First-principles data

PBE+U gives Eu4SrO5 (I4/m) an E_form of -3.06 eV per atom. PBE gives Pd3Ni3GeSi2 (P-6) (remark: doubtful: it includes the strain energy of another functional's geometry) an E_form of -0.56 eV per atom. PBEsol gives Ga3As2P (P3m1) an E_form of -0.33 eV per atom. TPSS gives CaZrPb2Si2 (Imm2) (remark: doubtful: it includes the strain energy of another functional's geometry) an E_form of -0.05 eV per atom. r2SCAN gives GeSb2Se4 (I-4m2) (remark: doubtful: it includes the strain energy of another functional's geometry) an E_form of -0.14 eV per atom. PBE gives Tb5NiSb9 (P4/n) an E_form of -0.66 eV per atom. PBEsol gives PbCdTe2 (Cm) an E_form of -0.31 eV per atom. PET-OMat-S+D3(BJ) (machine-learned potential) predicts that Cd4SiS6 (Cc) has an E_form of -0.73 eV per atom. rev-vdW-DF2 gives ordered HfS0.5Se1.5 (P3m1) an E_form of -1.44 eV per atom. revPBE predicts that CuGaOSe (R3m) (remark: doubtful: it includes the strain energy of another functional's geometry) has an E_form of -0.48 eV per atom. PBE predicts that Lu3V8Ru3Ga (Pm-3m) has an E_form of 0.16 eV per atom. MS2 predicts that an isolated sheet of Hf3SnSSe7 (remark: doubtful: it includes the strain energy of another functional's geometry) has an E_form of -1.14 eV per atom. SCAN predicts that MnCu7Bi4 (Amm2) (remark: doubtful: it includes the strain energy of another functional's geometry) has an E_form of 0.15 eV per atom. PBE predicts that HfZr2N3 (P2/m) has an E_form of -1.71 eV per atom. LDA gives Cd3S2Te (I4/mmm) an E_form of -0.43 eV per atom. r2SCAN predicts that Lu2ScAlO6 (P4/mmm) (remark: doubtful: it includes the strain energy of another functional's geometry) has an E_form of -3.27 eV per atom.